Computed values

LaIrCuZn (No. 160) (on the lattice of SrIrCuZn) was studied in MACE-MPA-0 (machine-learned potential), where its minimum optical phonon frequency ω_min at the Γ point (imaginary modes negative) equals 58.32 1/cm. Within rev-vdW-DF2, Ta2Ru (Fmmm) is found to have a density of electronic states g(E) within roughly 0.4 eV on either side of the Fermi level of 0.825 states/eV per atom.